{"compound": "tetragonal Ti2TaZn", "space_group": "P4/mmm", "method": "DFT-r2SCAN", "calculated band-gap energy (incl. SOC) [eV]": 0.00}
{"compound": "monoclinic Sc6As3P2S", "space_group": "C2/m", "method": "DFT-r2SCAN", "closest Sc–P contact distance [Å]": 2.64, "closest Sc–As contact distance [Å]": 2.69, "closest Sc–S contact distance [Å]": 2.69}
{"compound": "monoclinic CaAg2CoF6", "space_group": "P21/c", "method": "DFT-HSE06", "calculated smallest valence-to-conduction band separation at the same k-point [eV]": 3.21}
{"compound": "tetragonal Ag2CdGeTe4", "space_group": "I-4", "method": "r2SCAN+rVV10", "band gap pressure coefficient [meV/GPa]": 44.5, "calculated band gap volume deformation potential [eV]": -2.05, "calculated direct-gap volume deformation potential aV [eV]": -2.05, "K [GPa]": 46.0}
{"compound": "monoclinic AgAuF5", "space_group": "C2/c", "method": "r2SCAN+rVV10 shifted to the HSE06 gap", "long-wavelength index of refraction": 2.10, "optical dielectric constant": 4.43, "n(589 nm)": 2.42, "Δn(λ → ∞)": 0.792, "optical birefringence at 589 nm": 1.333, "lowest photon energy with direct absorption coefficient α_dir ≥ 1 μm⁻¹ [eV]": 2.62}
{"compound": "rhombohedral Li4Er3TmS8", "space_group": "R-3m", "method": "DFT-r2SCAN", "distance to the convex hull [meV atom⁻¹]": 0.0, "density [g/cm3]": 4.99}
{"compound": "triclinic C16H13BF2O3", "space_group": "P-1", "method": "r2SCAN+rVV10", "distance to the convex hull [meV atom⁻¹]": 177, "energy of cohesion [eV per atom]": 5.30, "density [g/cm3]": 1.56}
{"compound": "rhombohedral Rh2ZnB", "space_group": "R3m", "method": "DFT-r2SCAN", "interband imaginary permittivity ε″ at 0.5 eV": 26, "interband imaginary permittivity ε″ at 0.75 eV": 17, "interband imaginary permittivity ε″ at 1 eV": 16, "interband imaginary permittivity ε″ at 1.25 eV": 16, "interband imaginary permittivity ε″ at 1.5 eV": 14, "interband imaginary permittivity ε″ at 2 eV": 11}
{"compound": "tetragonal Ti2FeCoPt2Al2", "space_group": "P-4m2", "method": "DFT-r2SCAN", "per-atom electron population of the occupied Ti(3d) states": 2.9, "band center ε_3d − EF of occupied Ti states [eV]": -2.72, "per-atom electron population of the occupied Fe(3d) states": 6.9, "band center ε_3d − EF of occupied Fe states [eV]": -1.85, "per-atom electron population of the occupied Co(3d) states": 7.8, "band center ε_3d − EF of occupied Co states [eV]": -2.58}
{"compound": "cubic YRh2Zn", "space_group": "Fm-3m", "method": "DFT-r2SCAN", "DOS at EF [per eV per atom]": 0.51}
{"compound": "Cm(IO3)3", "space_group": "P21/c", "method": "DFT-r2SCAN", "per-atom electron population of the occupied O(2p) states": 4.9, "VBM-referenced center of mass of the occupied O 2p partial DOS [eV]": -2.53}
{"compound": "K2OsBr2Cl4", "space_group": "C2/m", "method": "r2SCAN+rVV10", "distance to the convex hull [meV atom⁻¹]": 2, "energy of cohesion [eV per atom]": 3.41, "density [g/cm3]": 3.94, "energy of formation including the spin-orbit interaction [eV per atom]": -1.343}
{"compound": "monoclinic NiFe2(PO4)2", "space_group": "P21", "method": "r2SCAN+U shifted to the HSE06 gap", "refractive index at 589 nm for light polarized at 37° to a": 1.75, "principal index of refraction at λ = 589 nm with vibration direction 36° from c": 1.79, "refractive index n along [010] at λ = 589 nm": 1.79}
{"compound": "tetragonal BeCdSn2As4", "space_group": "I-42m", "method": "r2SCAN+rVV10", "in-plane (ab) electron effective mass [m_0]": 0.12, "electron m* (∥ c) [m_0]": 0.14}
{"compound": "cubic Ir4InSb12", "space_group": "Im-3", "method": "DFT-r2SCAN", "closest Ir–Sb contact distance [Å]": 2.65, "closest In–Sb contact distance [Å]": 3.49}
{"compound": "orthorhombic ScZrCo10", "space_group": "Pmmm", "method": "DFT-r2SCAN", "μ0M [T]": 1.15, "Fermi-level spin polarization [%]": -51}
{"compound": "hexagonal HfNiP", "space_group": "P-6m2", "method": "DFT-r2SCAN", "closest Ni–P contact distance [Å]": 2.15, "closest Hf–Ni contact distance [Å]": 2.80}
{"compound": "tetragonal La2Pd4CuGe3", "space_group": "P-4m2", "method": "DFT-r2SCAN", "remark": "metallic, and in good metals electrons carry most of the heat", "Pugh ratio (K/G)": 4.18, "speed of sound (longitudinal) [km/s]": 4.26, "shear-wave speed cs [km/s]": 1.82, "average sound velocity [km/s]": 2.05, "θD [K]": 228, "minimum phonon thermal conductivity [W/(m K)]": 0.61}
{"compound": "monoclinic Ag2Pt3O8", "space_group": "C2/m", "method": "DFT-r2SCAN", "per-atom electron population of the occupied Ag(4d) states": 9.6, "band center ε_4d − EF of occupied Ag states [eV]": -2.32, "per-atom electron population of the occupied Pt(5d) states": 7.5, "band center ε_5d − EF of occupied Pt states [eV]": -4.18, "per-atom electron population of the occupied O(2p) states": 4.8, "band center ε_2p − EF of occupied O states [eV]": -4.16}
{"compound": "trigonal dichromium carbide (Cr2C)", "space_group": "P-3m1", "method": "DFT-r2SCAN", "calculated band gap [eV]": 0.00}
{"compound": "tetragonal GdIr4B4", "space_group": "P42/n", "method": "DFT-r2SCAN", "magnetization M [μB/atom]": 0.00}
{"compound": "orthorhombic antimony selenoiodide (SbSeI)", "space_group": "Pnma", "method": "DFT-HSE06", "calculated smallest valence-to-conduction band separation at the same k-point [eV]": 2.05, "calculated band-gap energy (incl. SOC) [eV]": 1.81, "calculated min. direct gap (incl. SOC) [eV]": 1.86, "measured": "band gap = 1.61 eV (SbSI type)"}
{"compound": "monoclinic NaIrH2Cl8", "space_group": "C2/m", "method": "r2SCAN+rVV10 shifted to the HSE06 gap", "calculated absorption threshold measured from the band-gap energy [eV]": 0.09, "lowest photon energy with direct absorption coefficient α_dir ≥ 10 μm⁻¹ [eV]": 1.80, "linear absorption coefficient (direct transitions, 589 nm) [per μm]": 17, "photovoltaic efficiency limit of a 0.5 μm film from direct optical transitions [%]": 27.9}
{"compound": "tetragonal Pd3AgAu12", "space_group": "P4/mmm", "method": "DFT-r2SCAN", "reflectivity (450 nm) [%]": 55, "reflectivity (550 nm) [%]": 55, "reflectivity (633 nm) [%]": 60, "reflectivity (650 nm) [%]": 62}
{"compound": "rhombohedral Ba2Mg6AgGa", "space_group": "R-3m", "method": "DFT-r2SCAN", "Mg quadrupolar coupling constant CQ (absolute value) [MHz]": 9.17, "highest Mg NQR frequency [MHz]": 2.74, "Vzz(Ag) [×10²¹ V/m²]": -3.70, "EFG asymmetry parameter η at the Ag site": 0.00, "Vzz(Ga) [×10²¹ V/m²]": -0.34, "EFG asymmetry parameter η at the Ga site": 0.00}
{"compound": "LiCrMo2O8", "space_group": "P-1", "method": "r2SCAN+U", "mean Li Bader volume [Å^3]": 3.4, "mean Cr Bader volume [Å^3]": 7.6, "mean Mo Bader volume [Å^3]": 10.4, "mean O Bader volume [Å^3]": 15.5}
{"compound": "monoclinic Zr8Co2Pd", "space_group": "C2/m", "method": "DFT-r2SCAN", "reflectivity (450 nm) [%]": 53, "reflectivity (550 nm) [%]": 53, "reflectivity (633 nm) [%]": 56, "reflectivity (650 nm) [%]": 57}
{"compound": "rhombohedral GeSb2Se4", "space_group": "R3m", "method": "r2SCAN+rVV10", "mean Ge Bader volume [Å^3]": 20.0, "mean Sb Bader volume [Å^3]": 22.4, "mean Se Bader volume [Å^3]": 29.2}
{"compound": "tetragonal AgMnSeF2", "space_group": "P4/mmm", "method": "DFT-r2SCAN", "reflection dip wavelength λ_dip [nm]": 530, "R at the reflectance dip [%]": 4}
{"compound": "orthorhombic Cu3Au5", "space_group": "Cmmm", "method": "DFT-r2SCAN", "real part of the dielectric constant at a wavelength of 633 nm": -9.1, "imaginary permittivity ε″ at 633 nm": 7.3}
{"compound": "trigonal TlMnNpCl6", "space_group": "P-31c", "method": "r2SCAN+U", "absolute value of the spin moment μS at the Mn site (SOC included) [μB]": 4.51, "absolute value of the spin moment μS at the Np site (SOC included) [μB]": 3.57}
{"compound": "tetragonal Ca5In2Sn", "space_group": "I4/mcm", "method": "DFT-r2SCAN", "atomic volume [Å3/atom]": 32.5}